Relaxed structures from a DFT study of a vacancy of Si next to interstitial H in SiC (F-43m)

They can include metastable forms and reference structures, such as a clean host or a free molecule. Learned potentials proposed many of the starting structures, and made any amorphous part.

A periodic cell (C128HSi127, net moment 1 μB), relaxed in r2SCAN:
256
Lattice="-8.7133 8.7133 8.7133 8.7133 -8.7133 8.7133 8.7133 8.7133 -8.7133" pbc="T T T"
Si 8.728 6.531 -6.528
Si 6.522 8.728 -6.523
C 7.624 5.438 -5.437
C 5.432 7.624 -5.433
Si 4.358 4.357 -4.358
Si 8.716 4.352 -4.352
Si 6.534 6.535 -4.356
Si 4.349 8.715 -4.349
C 3.269 3.268 -3.27
C 7.625 3.265 -3.266
C 11.981 3.267 -3.268
C 5.445 5.445 -3.267
C 9.804 5.445 -3.267
C 3.263 7.624 -3.263
C 7.624 7.624 -3.268
C 5.444 9.803 -3.266
C 3.267 11.98 -3.268
Si 4.36 2.18 -2.18
Si 8.714 2.176 -2.178
Si 2.181 4.357 -2.18
Si 6.536 4.356 -2.178
Si 10.892 4.356 -2.178
Si 4.356 6.535 -2.178
Si 8.714 6.535 -2.179
Si 2.176 8.714 -2.176
Si 6.535 8.713 -2.179
Si 4.356 10.892 -2.178
Si 2.178 13.071 -2.18
C 3.271 1.093 -1.09
C 7.624 1.088 -1.089
C 11.981 1.088 -1.09
C 1.094 3.266 -1.089
C 5.447 3.268 -1.09
C 9.803 3.267 -1.089
C 3.268 5.446 -1.089
C 7.625 5.446 -1.09
C 1.088 7.623 -1.089
C 5.446 7.624 -1.09
C 3.266 9.803 -1.089
C 1.089 11.983 -1.089
Si 4.356 0 -0.001
Si 8.713 -0.001 -0.001
Si 13.07 -0.001 -0.001
Si 2.19 2.186 0.001
Si 6.535 2.177 -0.001
Si 10.892 2.177 0
Si 15.241 2.181 0.018
Si 0 4.353 0
Si 4.36 4.359 0
Si 8.713 4.356 -0.001
Si 2.178 6.533 -0.001
Si 6.536 6.536 -0.001
Si 0 8.713 -0.001
Si 4.356 8.713 -0.001
Si 2.178 10.893 0
Si 0 13.073 -0.001
H 0.511 0.501 0.51
C 3.27 -1.088 1.094
C 7.624 -1.089 1.088
C 11.981 -1.089 1.089
C 1.143 1.138 1.142
C 5.446 1.088 1.089
C 9.803 1.088 1.088
C 14.152 1.091 1.094
C -1.088 3.266 1.094
C 3.276 3.274 1.09
C 7.624 3.266 1.088
C 11.979 3.268 1.09
C 1.089 5.444 1.088
C 5.448 5.447 1.087
C 9.802 5.446 1.089
C -1.088 7.623 1.087
C 3.266 7.623 1.087
C 7.624 7.624 1.089
C 1.088 9.803 1.087
C 5.446 9.802 1.089
C -1.089 11.983 1.088
C 3.268 11.98 1.089
C 1.092 14.158 1.091
C 16.205 -1.21 1.21
Si 4.359 -2.18 2.18
Si 8.714 -2.178 2.177
Si 13.069 -2.179 2.179
Si 2.191 0.001 2.19
Si 6.535 -0.001 2.178
Si 10.892 0 2.178
Si 0.002 2.186 2.189
Si 4.359 2.179 2.179
Si 8.713 2.176 2.176
Si 13.065 2.181 2.182
Si -2.179 4.357 2.18
Si 2.18 4.357 2.179
Si 6.535 4.356 2.176
Si 10.89 4.357 2.178
Si 0 6.533 2.177
Si 4.356 6.534 2.176
Si 8.713 6.535 2.178
Si -2.176 8.713 2.175
Si 2.176 8.712 2.175
Si 6.535 8.712 2.177
Si 0 10.893 2.177
Si 4.357 10.89 2.178
Si -2.179 13.071 2.177
Si 2.181 13.068 2.18
C 3.269 -3.269 3.269
C 7.625 -3.266 3.265
C 11.98 -3.268 3.267
C 1.094 -1.088 3.27
C 5.448 -1.09 3.269
C 9.803 -1.089 3.267
C -1.09 1.093 3.27
C 3.277 1.09 3.276
C 7.624 1.088 3.267
C 11.978 1.09 3.269
C -3.269 3.268 3.269
C 1.091 3.274 3.275
C 5.448 3.267 3.267
C 9.802 3.264 3.264
C -1.089 5.445 3.267
C 3.267 5.446 3.267
C 7.623 5.444 3.264
C -3.263 7.624 3.263
C 1.088 7.623 3.266
C 5.444 7.622 3.264
C -1.088 9.803 3.266
C 3.264 9.802 3.263
C -3.267 11.98 3.267
C 1.09 11.98 3.268
Si 8.711 4.35 4.349
Si -4.349 8.715 4.349
Si 4.35 8.71 4.349
Si 4.358 -4.358 4.357
Si 8.716 -4.353 4.352
Si 2.181 -2.18 4.359
Si 6.536 -2.179 4.357
Si 10.891 -2.178 4.357
Si 0 0 4.355
Si 4.361 0 4.361
Si 8.713 0 4.357
Si -2.18 2.18 4.359
Si 2.18 2.179 4.358
Si 6.535 2.177 4.356
Si 10.89 2.179 4.357
Si -4.357 4.357 4.357
Si 0.001 4.359 4.359
Si 4.355 4.355 4.355
Si -2.177 6.535 4.355
Si 2.176 6.534 4.355
Si 6.531 6.531 4.35
Si 0 8.713 4.355
Si -2.177 10.892 4.356
Si 2.178 10.89 4.356
Si 6.535 10.89 4.356
C 5.447 -3.268 5.446
C 9.803 -3.268 5.445
C 3.269 -1.09 5.447
C 7.625 -1.09 5.446
C 1.089 1.089 5.445
C 5.449 1.088 5.448
C 9.801 1.089 5.447
C -1.089 3.268 5.447
C 3.268 3.267 5.447
C 7.623 3.266 5.444
C -3.266 5.445 5.445
C 1.088 5.447 5.447
C 5.444 5.444 5.443
C 9.802 5.435 5.433
C -5.432 7.624 5.432
C -1.089 7.624 5.445
C 3.264 7.622 5.443
C 7.619 7.619 5.437
C -3.265 9.803 5.444
C 1.089 9.802 5.445
C 5.434 9.8 5.434
Si 6.536 -4.358 6.535
Si 4.357 -2.179 6.536
Si 8.714 -2.18 6.535
Si 2.178 -0.001 6.534
Si 6.537 -0.001 6.536
Si 0 2.177 6.534
Si 4.357 2.177 6.534
Si 8.713 2.179 6.535
Si -2.178 4.356 6.535
Si 2.176 4.356 6.534
Si 6.532 4.353 6.531
Si -4.355 6.535 6.533
Si 0 6.536 6.535
Si 4.351 6.531 6.53
Si 8.697 6.527 6.522
Si -6.523 8.728 6.521
Si -2.178 8.713 6.534
Si 2.178 8.712 6.534
Si 6.523 8.692 6.523
Si 4.356 10.89 6.534
C 7.502 9.911 7.501
C 5.438 -5.44 7.624
C 3.266 -3.266 7.624
C 7.625 -3.27 7.624
C 1.089 -1.089 7.623
C 5.447 -1.09 7.624
C -1.089 1.088 7.624
C 3.267 1.088 7.623
C 7.625 1.089 7.624
C -3.265 3.265 7.624
C 1.088 3.266 7.623
C 5.445 3.266 7.623
C -5.436 5.438 7.623
C -1.089 5.446 7.624
C 3.264 5.444 7.622
C 7.62 5.443 7.62
C -3.268 7.624 7.624
C 1.089 7.624 7.624
C 5.438 7.619 7.619
Si 4.352 -4.353 8.716
Si 2.177 -2.178 8.713
Si 6.536 -2.18 8.713
Si 0 -0.001 8.713
Si 4.357 0 8.713
Si -2.177 2.176 8.713
Si 2.176 2.176 8.712
Si 6.536 2.179 8.712
Si -4.352 4.352 8.715
Si 0 4.356 8.713
Si 4.35 4.35 8.71
Si -6.527 6.531 8.727
Si -2.179 6.535 8.713
Si 2.178 6.535 8.712
Si 6.523 6.527 8.697
C 5.446 -3.268 9.803
C 3.268 -1.089 9.802
C 1.088 1.088 9.802
C 5.447 1.089 9.801
C -1.089 3.267 9.802
C 3.264 3.264 9.801
C -3.266 5.445 9.803
C 1.089 5.446 9.801
C 5.433 5.435 9.802
Si 4.358 -2.178 10.891
Si 2.179 0 10.891
Si 0 2.177 10.891
Si 4.358 2.179 10.889
Si -2.177 4.356 10.892
Si 2.178 4.357 10.89
C 3.268 -3.268 11.979
C 1.089 -1.089 11.98
C -1.089 1.088 11.981
C 3.27 1.09 11.977
C -3.267 3.267 11.98
C 1.09 3.268 11.978
Si 2.179 -2.179 13.068
Si 0 -0.001 13.069
Si 2.182 2.181 13.065
C 1.094 1.091 14.152
C -1.088 3.273 14.151
Si 0.019 2.181 15.241
C 1.211 -1.21 16.205

A periodic cell (C128HSi127, net moment 3 μB), relaxed in r2SCAN:
256
Lattice="-8.7133 8.7133 8.7133 8.7133 -8.7133 8.7133 8.7133 8.7133 -8.7133" pbc="T T T"
C 7.622 7.626 -7.623
Si 8.711 6.537 -6.533
Si 6.534 8.714 -6.534
C 7.623 5.447 -5.444
C 5.446 7.623 -5.446
Si 4.354 4.357 -4.354
Si 8.713 4.357 -4.357
Si 6.535 6.535 -4.356
Si 4.357 8.712 -4.357
C 3.401 11.849 -3.399
C 3.266 3.268 -3.267
C 7.624 3.268 -3.268
C 11.979 3.268 -3.268
C 5.445 5.446 -3.267
C 9.803 5.445 -3.268
C 3.267 7.625 -3.267
C 7.628 7.62 -3.267
C 5.46 9.789 -3.268
Si 4.355 2.178 -2.179
Si 8.713 2.179 -2.178
Si 13.067 2.181 -2.178
Si 2.177 4.357 -2.179
Si 6.534 4.357 -2.178
Si 10.891 4.356 -2.178
Si 4.356 6.536 -2.178
Si 8.715 6.533 -2.178
Si 2.178 8.715 -2.178
Si 6.542 8.706 -2.176
Si 4.37 10.88 -2.165
H 2.672 13.565 -1.683
C 3.267 1.089 -1.09
C 7.625 1.09 -1.09
C 11.979 1.09 -1.089
C 1.089 3.268 -1.091
C 5.444 3.267 -1.09
C 9.802 3.268 -1.089
C 3.266 5.446 -1.09
C 7.624 5.445 -1.089
C 11.979 5.445 -1.089
C 1.089 7.625 -1.09
C 5.447 7.622 -1.088
C 3.27 9.799 -1.086
C 0.957 11.85 -0.956
Si -0.002 0.003 0.002
Si 4.356 0 0
Si 13.068 0 0
Si 2.178 2.178 -0.001
Si 6.534 2.178 -0.002
Si 10.89 2.179 0
Si 0.002 4.357 -0.002
Si 4.354 4.356 -0.002
Si 8.713 4.356 0.001
Si 2.178 6.536 0
Si 6.535 6.534 0
Si -0.001 8.712 0.001
Si 4.359 8.71 0.003
Si 2.191 10.88 0.013
Si -0.012 13.083 0.013
C 3.267 -1.084 1.094
C 7.624 -1.089 1.089
C 1.089 1.09 1.09
C 5.445 1.09 1.089
C 9.8 1.088 1.087
C 14.159 1.089 1.088
C -1.085 3.268 1.085
C 3.266 3.267 1.088
C 7.622 3.266 1.087
C 11.98 3.268 1.09
C 1.089 5.446 1.088
C 5.442 5.445 1.086
C 9.802 5.446 1.09
C -1.09 7.623 1.09
C 3.268 7.622 1.091
C 7.623 7.625 1.088
C 1.088 9.789 1.103
C 5.447 9.801 1.09
C -1.103 11.98 1.103
C 3.271 11.98 1.092
C 1.088 14.163 1.092
Si 4.356 -2.178 2.178
Si 13.068 -2.178 2.179
Si 2.178 0.002 2.18
Si 6.533 -0.001 2.177
Si 10.889 -0.006 2.172
Si 0 2.179 2.178
Si 4.355 2.178 2.177
Si 8.71 2.175 2.174
Si 13.07 2.178 2.177
Si -2.171 4.359 2.171
Si 2.178 4.357 2.178
Si 6.528 4.354 2.172
Si 10.891 4.357 2.18
Si 0.001 6.535 2.179
Si 4.356 6.534 2.179
Si 8.712 6.536 2.177
Si -2.178 8.714 2.178
Si 2.18 8.706 2.186
Si 6.535 8.713 2.179
Si -0.002 10.891 2.18
Si 4.358 10.89 2.181
Si -2.186 13.072 2.186
Si 2.177 13.07 2.177
C 3.267 -3.268 3.267
C 7.625 -3.268 3.269
C 11.979 -3.267 3.268
C 1.089 -1.089 3.268
C 5.445 -1.089 3.268
C 9.801 -1.091 3.266
C -1.088 1.089 3.267
C 3.266 1.09 3.269
C 7.622 1.087 3.265
C 11.981 1.077 3.256
C -3.254 3.267 3.254
C 1.089 3.268 3.268
C 5.443 3.266 3.266
C 9.799 3.264 3.263
C -1.088 5.447 3.266
C 3.268 5.445 3.268
C 7.612 5.447 3.256
C -3.267 7.626 3.266
C 1.089 7.62 3.272
C 5.444 7.625 3.267
C -1.09 9.802 3.269
C 3.268 9.802 3.269
C -3.272 11.981 3.272
C 1.089 11.981 3.267
Si 10.876 2.169 4.347
Si 8.703 4.342 4.347
Si -4.344 4.37 4.344
Si 4.355 -4.357 4.356
Si 8.713 -4.357 4.357
Si 2.178 -2.179 4.356
Si 6.534 -2.18 4.356
Si 10.891 -2.178 4.357
Si 0 0 4.357
Si 4.355 -0.001 4.356
Si 8.71 -0.004 4.353
Si -2.177 2.177 4.356
Si 2.178 2.179 4.357
Si 6.531 2.175 4.353
Si -0.001 4.357 4.357
Si 4.357 4.356 4.357
Si -2.176 6.537 4.355
Si 2.178 6.533 4.359
Si 6.533 6.536 4.356
Si -4.355 8.716 4.355
Si 0 8.713 4.358
Si 4.356 8.714 4.358
Si -2.179 10.892 4.358
Si 2.178 10.892 4.356
C 9.67 5.58 5.314
C 7.624 -5.446 5.446
C 5.444 -3.268 5.445
C 9.802 -3.267 5.446
C 3.266 -1.09 5.445
C 7.622 -1.091 5.444
C 1.089 1.089 5.446
C 5.443 1.088 5.444
C 9.799 1.085 5.442
C -1.09 3.268 5.446
C 3.267 3.268 5.446
C 7.619 3.264 5.442
C -3.265 5.45 5.445
C 1.089 5.445 5.447
C 5.446 5.446 5.446
C -5.442 7.627 5.445
C -1.089 7.625 5.446
C 3.267 7.624 5.447
C 7.61 7.638 5.445
C -3.268 9.803 5.446
C 1.089 9.803 5.446
C 5.441 9.807 5.446
Si 8.713 -6.535 6.535
Si 6.534 -4.356 6.535
Si 4.354 -2.18 6.534
Si 8.713 -2.178 6.534
Si 2.178 0 6.535
Si 6.528 -0.006 6.532
Si -0.001 2.178 6.535
Si 4.357 2.179 6.534
Si 8.703 2.169 6.52
Si -2.18 4.356 6.534
Si 2.178 4.356 6.534
Si 6.536 4.357 6.535
Si -4.35 6.542 6.532
Si -0.001 6.534 6.535
Si 4.357 6.535 6.535
Si 8.701 6.548 6.548
Si -2.177 8.715 6.535
Si 2.178 8.713 6.535
Si 6.527 8.721 6.537
C 7.623 -7.622 7.625
C 5.445 -5.445 7.625
C 7.624 -3.267 7.623
C 1.089 -1.09 7.625
C 5.442 -1.092 7.623
C -1.088 1.088 7.625
C 3.267 1.09 7.623
C 7.612 1.078 7.625
C -3.265 3.267 7.628
C 1.089 3.268 7.623
C 5.446 3.268 7.624
C -1.09 5.446 7.624
C 3.267 5.445 7.623
C 7.62 5.449 7.627
C -7.626 7.627 7.628
C -3.263 7.629 7.624
C 1.088 7.623 7.623
C 5.443 7.626 7.625
C -5.403 5.489 7.667
Si 6.535 -6.534 8.713
Si 4.356 -4.356 8.714
Si 2.178 -2.179 8.714
Si 6.535 -2.178 8.712
Si 0.001 0 8.713
Si 4.356 0 8.712
Si -2.176 2.177 8.715
Si 2.178 2.181 8.711
Si 6.533 2.178 8.714
Si -4.35 4.354 8.72
Si -0.001 4.357 8.712
Si 4.357 4.357 8.713
Si -6.539 6.542 8.72
Si -2.179 6.535 8.713
Si 2.177 6.533 8.711
Si 6.531 6.538 8.716
Si -0.001 8.713 8.712
C 5.447 -3.266 9.8
C 3.268 -1.088 9.8
C 1.089 1.094 9.798
C 5.444 1.089 9.803
C -1.089 3.268 9.803
C 3.267 3.268 9.802
C -3.263 5.446 9.807
C 1.088 5.445 9.802
C 5.443 5.447 9.804
C 3.266 7.621 9.799
Si 4.359 -2.175 10.888
Si 2.18 0.008 10.884
Si 0 2.179 10.891
Si 4.356 2.18 10.892
Si -2.177 4.357 10.894
Si 2.178 4.357 10.891
Si -0.001 6.533 10.891
C 3.27 -3.264 11.977
C 1.088 -1.075 11.967
C -1.09 1.091 11.98
C 3.268 1.091 11.98
C -3.268 3.268 11.982
C 1.089 3.268 11.981
Si 2.191 -2.165 13.058
Si -0.002 0.002 13.069
Si -2.179 2.179 13.07
Si 2.178 2.178 13.07
C 1.089 1.089 14.159
Si 2.177 -0.001 15.248

A periodic cell (C128HSi127, net moment 3 μB), relaxed in HSE06:
256
Lattice="-8.6979 8.6979 8.6979 8.6979 -8.6979 8.6979 8.6979 8.6979 -8.6979" pbc="T T T"
C 7.609 7.612 -7.609
Si 8.696 6.526 -6.52
Si 6.523 8.699 -6.523
C 7.609 5.437 -5.434
C 5.437 7.609 -5.437
Si 4.346 4.35 -4.346
Si 8.697 4.349 -4.349
Si 6.523 6.523 -4.348
Si 4.35 8.696 -4.35
C 3.397 11.826 -3.395
C 3.26 3.262 -3.26
C 7.61 3.262 -3.261
C 11.958 3.263 -3.262
C 5.435 5.437 -3.261
C 9.786 5.435 -3.262
C 3.261 7.612 -3.261
C 7.615 7.606 -3.261
C 5.451 9.771 -3.262
Si 4.348 2.174 -2.174
Si 8.698 2.175 -2.174
Si 13.044 2.177 -2.174
Si 2.174 4.349 -2.175
Si 6.523 4.349 -2.174
Si 10.871 4.349 -2.174
Si 4.348 6.524 -2.174
Si 8.7 6.521 -2.174
Si 2.174 8.699 -2.174
Si 6.531 8.691 -2.172
Si 4.365 10.858 -2.16
H 2.665 13.538 -1.683
C 3.261 1.087 -1.087
C 7.612 1.089 -1.087
C 11.958 1.088 -1.086
C 1.088 3.262 -1.088
C 5.435 3.262 -1.088
C 9.785 3.262 -1.086
C 3.26 5.437 -1.088
C 7.611 5.436 -1.086
C 11.958 5.435 -1.086
C 1.087 7.612 -1.087
C 5.437 7.609 -1.086
C 3.264 9.782 -1.084
C 0.953 11.826 -0.951
Si -0.002 0.003 0.003
Si 4.349 0.001 0.001
Si 13.045 0 0
Si 2.174 2.174 0
Si 6.522 2.174 -0.001
Si 10.872 2.175 0.001
Si 0.002 4.35 -0.002
Si 4.346 4.349 -0.002
Si 8.697 4.349 0.001
Si 2.174 6.524 0
Si 6.523 6.522 0
Si -0.001 8.696 0.002
Si 4.351 8.694 0.003
Si 2.188 10.858 0.017
Si -0.015 13.061 0.017
C 3.262 -1.081 1.093
C 7.611 -1.087 1.088
C 1.087 1.088 1.088
C 5.436 1.088 1.088
C 9.784 1.086 1.086
C 14.135 1.087 1.086
C -1.083 3.262 1.083
C 3.261 3.262 1.087
C 7.609 3.261 1.086
C 11.959 3.262 1.089
C 1.087 5.437 1.087
C 5.432 5.436 1.084
C 9.785 5.436 1.089
C -1.088 7.609 1.088
C 3.262 7.609 1.089
C 7.609 7.612 1.086
C 1.086 9.771 1.102
C 5.437 9.784 1.089
C -1.102 11.959 1.102
C 3.266 11.959 1.09
C 1.086 14.139 1.09
Si 4.349 -2.174 2.176
Si 13.045 -2.174 2.175
Si 2.175 0.003 2.177
Si 6.522 -0.001 2.174
Si 10.87 -0.007 2.168
Si 0.001 2.175 2.174
Si 4.347 2.174 2.174
Si 8.694 2.171 2.171
Si 13.048 2.174 2.173
Si 2.174 4.349 2.175
Si 6.516 4.347 2.168
Si 10.872 4.349 2.176
Si -2.167 4.351 2.167
Si 0.001 6.523 2.175
Si 4.348 6.522 2.175
Si 8.696 6.525 2.173
Si -2.174 8.699 2.175
Si 2.176 8.69 2.183
Si 6.524 8.698 2.175
Si -0.002 10.871 2.177
Si 4.351 10.871 2.178
Si -2.182 13.049 2.183
Si 2.174 13.047 2.174
C 11.961 1.074 3.249
C -3.247 3.261 3.248
C 7.597 5.438 3.249
C 3.261 -3.262 3.261
C 7.612 -3.262 3.264
C 11.958 -3.261 3.263
C 1.087 -1.087 3.263
C 5.436 -1.087 3.263
C 9.784 -1.089 3.26
C -1.085 1.086 3.261
C 3.261 1.089 3.264
C 7.609 1.086 3.26
C 1.087 3.262 3.262
C 5.434 3.261 3.26
C 9.782 3.259 3.258
C -1.086 5.437 3.261
C 3.262 5.436 3.263
C -3.261 7.612 3.261
C 1.087 7.606 3.267
C 5.434 7.612 3.261
C -1.089 9.784 3.264
C 3.262 9.784 3.264
C -3.267 11.96 3.267
C 1.087 11.96 3.261
Si 4.348 -4.349 4.349
Si 2.174 -2.175 4.349
Si 6.522 -2.176 4.349
Si 10.872 -2.174 4.349
Si 0.001 0 4.35
Si 4.347 -0.001 4.349
Si 8.694 -0.004 4.346
Si -2.172 2.173 4.348
Si 6.519 2.171 4.346
Si 10.857 2.161 4.336
Si -0.001 4.349 4.349
Si 4.349 4.349 4.349
Si 8.684 4.334 4.336
Si -4.333 4.363 4.335
Si -2.172 6.526 4.348
Si 6.521 6.525 4.348
Si -4.347 8.701 4.348
Si 2.174 10.873 4.349
Si 8.698 -4.349 4.35
Si 2.174 2.175 4.35
Si 2.175 6.521 4.352
Si 0 8.697 4.35
Si 4.348 8.698 4.35
Si -2.176 10.873 4.35
C 9.651 5.572 5.303
C 7.61 -5.436 5.437
C 5.435 -3.262 5.436
C 9.785 -3.261 5.437
C 3.261 -1.088 5.436
C 7.609 -1.089 5.435
C 1.087 1.087 5.437
C 5.434 1.086 5.435
C 9.782 1.083 5.433
C -1.088 3.262 5.437
C 3.262 3.262 5.437
C 7.606 3.259 5.433
C -3.259 5.441 5.436
C 1.087 5.435 5.437
C 5.437 5.436 5.436
C -5.432 7.614 5.436
C -1.087 7.611 5.437
C 3.262 7.61 5.437
C 7.596 7.626 5.435
C -3.262 9.786 5.437
C 1.087 9.785 5.437
C 5.431 9.79 5.437
Si 8.697 -6.524 6.524
Si 6.523 -4.349 6.524
Si 4.346 -2.177 6.523
Si 8.697 -2.174 6.523
Si 2.174 0 6.524
Si 6.516 -0.007 6.522
Si -0.001 2.175 6.524
Si 4.349 2.175 6.523
Si 8.684 2.161 6.509
Si -2.176 4.349 6.524
Si 2.174 4.349 6.523
Si 6.524 4.349 6.524
Si -4.341 6.532 6.522
Si -0.001 6.523 6.524
Si 4.349 6.523 6.524
Si 8.683 6.54 6.538
Si -6.524 8.697 6.524
Si -2.172 8.7 6.524
Si 2.174 8.698 6.524
Si 6.515 8.706 6.526
C 7.609 -7.609 7.612
C 5.435 -5.435 7.612
C 7.611 -3.261 7.61
C 1.087 -1.088 7.612
C 5.432 -1.091 7.611
C -1.086 1.086 7.612
C 3.262 1.088 7.61
C 7.597 1.074 7.613
C -3.26 3.262 7.615
C 1.087 3.263 7.61
C 5.437 3.262 7.611
C -1.088 5.436 7.611
C 3.262 5.435 7.61
C 7.607 5.439 7.614
C -7.611 7.613 7.615
C -3.256 7.617 7.612
C 1.087 7.61 7.61
C 5.434 7.612 7.612
C -5.396 5.477 7.652
Si 6.523 -6.522 8.698
Si 4.348 -4.349 8.699
Si 2.174 -2.175 8.699
Si 6.523 -2.174 8.697
Si 0.001 0.001 8.698
Si 4.348 0 8.697
Si -2.172 2.173 8.701
Si 2.175 2.177 8.696
Si 6.521 2.174 8.7
Si -4.341 4.348 8.706
Si -0.001 4.349 8.698
Si 4.349 4.349 8.698
Si -6.525 6.532 8.706
Si -2.174 6.524 8.699
Si 2.174 6.521 8.696
Si 6.519 6.527 8.701
Si -0.001 8.697 8.697
C 5.437 -3.261 9.784
C 3.262 -1.086 9.784
C 1.087 1.092 9.781
C 5.434 1.087 9.786
C -1.087 3.262 9.786
C 3.262 3.263 9.785
C -3.256 5.437 9.791
C 1.087 5.436 9.785
C 5.434 5.437 9.787
C 3.261 7.607 9.782
Si 4.352 -2.171 10.869
Si 2.176 0.008 10.865
Si 0 2.176 10.872
Si 4.348 2.176 10.873
Si -2.173 4.35 10.875
Si 2.174 4.349 10.873
Si -0.001 6.522 10.872
C 1.086 -1.072 11.946
C 3.264 -3.259 11.957
C -1.089 1.09 11.959
C 3.262 1.089 11.959
C -3.262 3.262 11.961
C 1.087 3.262 11.96
Si 2.188 -2.158 13.033
Si -0.002 0.003 13.046
Si -2.176 2.176 13.048
Si 2.174 2.174 13.047
C 1.087 1.087 14.134
